Calculated properties

DFT-PBEsol predicts that In4GeSb2S (space group #121) has a ΔEf of -0.11 eV atom⁻¹.
DFT-PBEsol predicts that InGaSSe2 (space group #9) has a volume of 25.5 Å³/atom.